Computed values

CH3CH* fragmentation step giving CH3* + CH* on an Ni(111) slab by r²SCAN+rVV10//rev-vdW-DF2 (remark: not checked against measurements) → reaction energy for separately adsorbed reactants and products -0.09 eV
the reaction CH3CH2C(O)CHCCHCHCH* → CH3CHC(O)CHCCHCHCH* + H* on Ru(0001) by optB88-vdW//rev-vdW-DF2 (remark: not checked against measurements) → reaction energy for separately adsorbed reactants and products -0.51 eV
clean TiN(100), reaction RuCp2 → C10H9Ru* + H* (by C-H scission, on the surface's metal atoms; RuCp2 = bis(cyclopentadienyl)ruthenium) at a full inhibitor layer of pyridine (bound by pyridine → C5H4N* + ½ H2; 4.5 per nm²), less one molecule per cell,, 1.78 nm² supercell by optB88-vdW//r²SCAN+rVV10 (remark: not checked against measurements; other bonds change too; the inhibitors move aside, over an unknown barrier) → ΔE_rxn (separated reactants → adsorbed products) 1.26 eV
surface reaction Mo(C2H5)F4(ads) + H(ads) → MoF4(ads) + C2H6(ads) on Mo(110) by optB88-vdW//rev-vdW-DF2 (remark: this method puts whole depositions too far uphill) → reaction energy for separately adsorbed reactants and products -0.12 eV
Al(N(CH3)2)I2* → AlI2* + N(CH3)2* on Al3Sc(111) (mixed Al/Sc termination) by rev-vdW-DF2 (remark: this method puts whole depositions too far uphill) → reaction energy for separately adsorbed reactants and products 0.44 eV
otherwise H-saturated Si(110), reaction I* + H* → HI(g) (recombinative desorption) at two bonded surface atoms (Si-I and Si-H), 1.25 nm² surface cell by RPBE//r²SCAN+rVV10 (remark: not checked against measurements; other bonds change too) → energy change of reaction, final state = separated products 2.57 eV, surface reaction energy excluding product desorption 2.34 eV, E_des of the gaseous product 0.23 eV
the reaction Zn(C2H5)* + H* → Zn* + C2H6* on W(110) by rev-vdW-DF2 (remark: this method puts whole depositions too far uphill) → reaction energy for separately adsorbed reactants and products 0.08 eV
clean Cu(111), reaction Ru(dmbd)(CO)3 → Ru(dmbd)(CO)2* + CO* (Ru(dmbd)(CO)3 = tricarbonyl(2,3-dimethylbutadiene)ruthenium) at a full inhibitor layer of 3-hexyne (bound by hexyne → C6H9* + ½ H2; 2.7 per nm²), less one molecule per cell,, 1.48 nm² supercell by rev-vdW-DF2//r²SCAN+rVV10 (remark: not checked against measurements; the inhibitors move aside, over an unknown barrier) → ΔE_rxn (separated reactants → adsorbed products) -0.22 eV
CCHCHCH(C)O* fragmentation step giving CHCHC* + CCHO* on an Ir(211) slab by r²SCAN+rVV10//rev-vdW-DF2 (remark: not checked against measurements) → reaction energy for separately adsorbed reactants and products -0.78 eV
amorphous SiO2 with 4.1 OH/nm², reaction O-H* + Ru(EtCp)2 → O-Ru(EtCp)* + EtCpH (Ru(EtCp)2 = bis(ethylcyclopentadienyl)ruthenium) at a full inhibitor layer of butanoic acid (bound by nPrCOOH + OH* → C4H7O2* + H2O; 3.4 per nm²), less one molecule per cell,, 1.45 nm² supercell by HSE06-D3(BJ)//r²SCAN+rVV10 (remark: not checked against measurements; one patch of a glass that a learned potential made; the slab has a lower form) → ΔE_rxn (separated reactants → adsorbed products) 0.77 eV
reaction Mo(CH3C(CH2)(CH3)N)* → Mo* + CH3C(CH2)(CH3)N* on Mo/Si-terminated tetragonal MoSi2(110) by optB88-vdW//rev-vdW-DF2 (remark: this method puts whole depositions too far uphill) → reaction energy for separately adsorbed reactants and products 0.08 eV
loss of a C atom from CNH2* to the Al-terminated Al3Ta(110) surface, leaving NH2* + C* by RPBE//rev-vdW-DF2 (remark: not checked against measurements) → reaction energy for separately adsorbed reactants and products -0.65 eV